the gas-phase protolysis WO2Cl2 + HN(CH3)2 → WO2(N(CH3)2)Cl + HCl by ωB97X-D3(BJ) -> W–N internuclear separation for the new bond in the first-listed product 1.91 angstrom, W-N Mayer BO (bond formed, product 1) 1.19, Hirshfeld atomic charge of tungsten in product 1 0.77 e, d(H–Cl) of the new bond in the second product 1.28 angstrom, MBO of the newly formed H–Cl bond in product 2 0.99